Computed values

Crystal, Symmetry, Case, Theory, Remark, Result
rhombohedral HfTi2Fe9, R-3m, -, r2SCAN+SOC, -, orbital magnetic moment of hafnium with spins along c -0.031 μB; m_orb(Hf) for M ∥ a -0.035 μB; m_orb(Ti) for M ∥ a -0.024 μB
tetragonal MnPd4, I4/m, -, r2SCAN+SOC, -, magnetic anisotropy constant K 0.18 MJ/m³; E_MAE 0.085 meV per magnetic atom
orthorhombic Cu2CdGeTe2Se2, Fmm2, "Mn-on-Cu substitution (Mn_{Cu}), optimal growth conditions for forming the defect", r2SCAN+rVV10 with HSE06 band edges, further charges may be stable, defect formation energy at mid-gap 0.60 eV
rhombohedral CsNa2Cu3P2, R-3m, -, r2SCAN shifted to the HSE06 gap, -, direct optical absorption coefficient α at λ = 589 nm 15 per μm